Simulation summary

| Crystal | Symmetry | System | Functional | Remark | Result |
|---|---|---|---|---|---|
| tetragonal Ag2BeSnS4 | I-4, No. 82 | vacant Sn site | r2SCAN with HSE06 band edges | further charges may be stable | ε(2+/+) − Ev 0.49 eV; Ec − ε(2+/+) 1.59 eV; ε(+/-) − Ev 1.11 eV; Ec − ε(+/-) 0.97 eV; ε(-/2-) − Ev 1.36 eV; Ec − ε(-/2-) 0.72 eV |
| Mg3WN4 | Pmn21 | Li on Mg's site, site 2a at 0 0.16 0 | HSE06 hybrid DFT | further charges may be stable | ε(0/-) − Ev 0.68 eV; Ec − ε(0/-) 4.15 eV |
| MgAl2S4 | Pnma | Al on S's site, site 4c at 0.07 0.25 0.77 | DD-RSH-CAM | further charges may be stable | ε(0/-) − Ev 3.55 eV; Ec − ε(0/-) 1.18 eV; ε(-/2-) − Ev 4.06 eV; Ec − ε(-/2-) 0.68 eV; ε(2-/3-) − Ev 4.06 eV; Ec − ε(2-/3-) 0.67 eV |
| CsSbF6 | R-3 | interstitial H | DD-RSH-CAM | further charges may be stable | ε(+/0) − Ev 9.30 eV; Ec − ε(+/0) 3.12 eV; ε(0/-) − Ev 9.40 eV; Ec − ε(0/-) 3.02 eV |